Simulation summary

compound, space group, case, measured, theory, result
Ag₄Mo₅O₁₇, P1̄, -, -, HSE06 hybrid DFT, calculated minimum direct energy gap 3.27 eV; density 5.25 g/cm³; energy above the convex hull of competing phases -6 meV/atom
FeNb₃Se₆, P6₃22, -, -, r2SCAN meta-GGA, atomic volume 20 A^3/atom
β-Ag2Te, P21/c, -, "density 8.32 g/cm³, cohesive energy 2.82 eV per atom (heats of formation)", r2SCAN+rVV10, density 8.45 g/cm³; energy above the convex hull of competing phases -46 meV/atom; cohesive energy of the solid 3.03 eV per atom; DOS(E_F) 0.01 per eV per atom
ZrPtSi, Pnma, -, -, r2SCAN meta-GGA, density 10.64 g/cm³; energy above the convex hull of competing phases -119 meV/atom; cohesive energy of the solid 6.58 eV per atom; DOS(E_F) 0.09 per eV per atom
Mg₂Ge₃O₈, C2/m, -, -, evGW0, calculated bandgap energy 6.6 eV
corundum-type Mg4Ta2O9, P-3c1, -, -, HSE06 hybrid DFT, net magnetization 0.0 μ_B/atom
V₂O₄F, Cc, -, -, r2SCAN+U, E_form -2.4 eV per atom
GaMo4S8, F-43m, -, -, time-dependent r2SCAN, energy loss at the strongest EEL peak by time-dependent density functional theory 23.1 eV
Mg2HgSe3, Cc, -, -, G0W0 from r2SCAN, "p-type Fermi surface complexity factor N_v*K* from G0W0 1.4; hole mass m_h at the G_0W_0 level (min. over directions) 0.63 m₀; hole mass m_h at the G_0W_0 level (max. over directions) 2.56 m₀; assured hole complexity factor (G0W0) 1.4; assured m*_DOS,h (G₀W₀) 1.39 m₀"
Heusler Fe₂TiGa, -, -, -, r2SCAN+DMFT at 600 K with a fixed double counting, "visible light transmittance of a 10 nm metal film (DMFT) 16 %; energy gap of the paramagnetic phase in the DMFT optical-response calculation 0.0 eV; ratio of DMFT to DFT optical spectral weight up to 0.5 eV 76 %; DMFT absorption coefficient at 5000 nm 22.4 per μm; DMFT reflectance at 5000 nm 84 %; solar-weighted absorptance of a smooth, flat surface from dynamical mean-field theory 41.5 %"
Th₂Ge₃Sb, Cmmm, -, -, "Ziman's formula (on r2SCAN's electron-phonon coupling, with PBEsol's spin-orbit correction)", r2SCAN phonon-limited temperature coefficient of resistivity α at 300 K with any correction for spin-orbit coupling 0.351 % per K
TiW₃, Fm3̄m, (210)-oriented surface, -, r2SCAN meta-GGA, surface energy 3.4 J/m²
Nb₂VCo₃, P6₃/mmc, (101̄2)-oriented surface, -, r2SCAN meta-GGA, surface energy 2.9 J/m²
ScSbS₃, P2₁/m, -, -, BSE on r2SCAN, linear dichroism in S K-edge XAS 0.48 Mb; Bethe-Salpeter exciton binding energy E_b of the first S 1s absorption peak -0.4 eV
CsZnBr₃, C2/m, -, -, "HSE06, on the structure from r2SCAN+rVV10, of the electrons alone, at long wavelengths", birefringence at the HSE06 level 0.059; n (HSE06) 1.717
NaGe₂VO₆, C2/c, -, -, HSE06 hybrid DFT, calculated minimum direct energy gap 3.35 eV; bandgap calculated with spin–orbit coupling (SOC) 3.35 eV
In₂AsP, P4̄m2, element: In, -, "a learned potential, harmonic, on a structure that the potential relaxed and DFT didn't", "MLIP-predicted lowest ω_opt(Γ) (< 0 if imaginary) 61 1/cm; ML-potential frequency of the top Gamma-point phonon excluding the LO shift 312 1/cm; minimum phonon frequency over cell-doubling q-points with a machine-learned interatomic potential (negative values denote imaginary frequencies) 45 1/cm; wavenumber of the largest imaginary mode from a machine-learned force field (written as negative, 0 if absent) 0 1/cm; MLIP maximum phonon frequency 336 1/cm; average phonon frequency from a machine-learning interatomic potential 181 1/cm"
Nb₆InSb, Pm3̄, (201)-oriented surface, -, r2SCAN meta-GGA, WF 4.1 eV
inverse perovskite La₃InO, -, -, -, r2SCAN+rVV10, density 7.01 g/cm³; energy above the convex hull of competing phases -75 meV/atom; cohesive energy of the solid 5.26 eV per atom; DOS(E_F) 0.52 per eV per atom
BiZr₂O₂, I4/mmm, -, -, r2SCAN+rVV10, atomic volume 16 A^3/atom
Sb₄Te₃Se₃, Cm, -, -, HSE06 hybrid DFT, valence-band N_v*K* at the HSE06 level 2.7; smallest principal hole effective mass (HSE06) 0.10 m₀; largest eigenvalue of the HSE06 hole effective mass tensor 0.35 m₀; smallest HSE06 direct gap between the top two valence bands near the band edge 0.62 eV; assured hole complexity factor calculated with the HSE06 hybrid functional 2.7; assured DOS mass m_d* for holes from HSE06 0.28 m₀
CsCl-type PtAl, -, -, PtAl (P213): formation enthalpy -47.95 kcal/mol (298 K), r2SCAN meta-GGA, E_form -1.0 eV per atom
AgHg₂GaSe₂S₂, Cm, -, -, r2SCAN+rVV10, G-modulus 14 GPa; Young's modulus 38 GPa
Zr4CN3, R-3m, -, -, DFT (PBEsol), "ρ_el-ph (T = 300 K, lowest-resistivity direction) 13.10 uOhm cm; ratio of the resistivity along the least conductive direction to that along the most conductive 1.26; Ziman resistivity ρ_e-ph at T = 77 K 1.07 uOhm cm; temperature coefficient of resistivity (TCR) due to electron-phonon scattering at 300 K 0.450 % per K; Drude relaxation time at 300 K 7.1 fs; plasma frequency (PBEsol) 6.98 eV"
Li₃Pd₄, I4/mmm, spin-orbit: if heavy, -, r2SCAN meta-GGA, "ρ_el-ph (T = 300 K, lowest-resistivity direction) 4.22 uOhm cm; ratio of the resistivity along the least conductive direction to that along the most conductive 2.60; phonon-limited resistivity at 77 K from the Ziman formula (r2SCAN, including any spin-orbit correction) 0.99 uOhm cm; r2SCAN phonon-limited temperature coefficient of resistivity α at 300 K with any correction for spin-orbit coupling 0.360 % per K; r2SCAN Drude scattering time τ of electrons at 300 K, including any SOC correction 27.4 fs; plasma energy ħω_p calculated with r2SCAN, including any SOC shift 5.81 eV"
GaSn2Bi, R3m, -, -, r2SCAN+rVV10, atomic volume 33 A^3/atom
BiPdTe, P213, -, "band gap 0 eV (cobaltite type, a metal, no gap)", r2SCAN meta-GGA, calculated bandgap energy 0.0 eV
Al2SbP, I-42d, -, -, r2SCAN's bands fitted to HSE06's (with spin-orbit coupling), HSE06+SOC band gap of the bands used 1.71 eV
In2SeS, P-6m2, -, -, ensemble Monte Carlo (on r2SCAN's valleys corrected by HSE06), electron peak velocity v_peak 1.39 10⁷ cm/s; field strength at which the electron drift velocity rises to 90% of its maximum 19 kV/cm; electron mobility parallel to the electric field (Monte Carlo) 1000 cm² V⁻¹ s⁻¹; mean electron energy ⟨E⟩ (F = 20 kV/cm) 0.094 eV; transient electron drift velocity averaged over the initial 50 nm at 20 kV/cm 1.15 10⁷ cm/s; electron drift velocity at 20 kV/cm 1.29 10⁷ cm/s
Ag₂SiS₃, Cc, (111̄)-oriented surface, -, r2SCAN meta-GGA, surface energy 0.4 J/m²
InB₃O₆, C2, -, -, G0W0 with spin-orbit coupling, calculated bandgap energy 6.7 eV
Ba₆Rh₂Ag, P3̄1m, -, -, r2SCAN+rVV10, K_0 18 GPa